Computed values

[DFT (LDA)] tetragonal MnGaGe (space group No. 129): mean atomic volume = 14.1 A^3/atom
[PET-MAD-S 1.6 (machine-learned potential)] In3Ga2P2As3 (space group C2): G_VRH = 33.21 GPa, modulus of elasticity (Hill average) = 84.53 GPa, Poisson's ratio ν_H in the Hill approximation = 0.273, empirical Vickers hardness estimate = 5.015 GPa, speed of sound (longitudinal, polycrystalline) = 4.556 km s⁻¹, polycrystalline transverse sound velocity = 2.547 km s⁻¹
[HSE06+D3(BJ)] rhombohedral In2HfN2 (space group No. 166) (remark: without LO-TO splitting): highest-frequency Γ mode without LO–TO splitting = 611 1/cm
[r²SCAN+D3(BJ)-ATM] ilmenite-type zinc metatitanate: lowest zone-center optical phonon frequency (negative if imaginary) = 140.9 1/cm, average electronic part of the relative permittivity = 5.321, mean long-wavelength refractive index = 2.307, birefringence n_∥ − n_⊥ relative to the optic axis = -0.226
[MN15-L] hexagonal LaTlSe2 (space group No. 194): m_h* (harmonic average over directions) = 0.386 m_0
[optB88-vdW] monoclinic RhAl3 (space group No. 15) (remark: doubtful: it relaxed to a cell whose proportions differ from the given one's by over 8%): electronic DOS in a window of about ±0.2 eV centered on the Fermi energy = 0.311 states/eV per atom
[DFT-r2SCAN] rhombohedral TaO (tantalum monoxide) (space group No. 166): a = 2.803 Å, c lattice constant = 9.689 Å, density = 14.88 g/cc, mean nearest-neighbour distance = 2.286 Å
[DFT-HSE06] orthorhombic TaW2Mo (space group No. 71), under 16 GPa pressure: theoretical electronic band gap = 0.00 eV